{"compound": "Mg5CdS6", "space_group": "P31m", "method": "B3LYP", "remark": "doubtful: it includes the strain energy of another functional's geometry", "energy of mixing from CdS and MgS in the P63mc structure [meV/atom]": 0.496}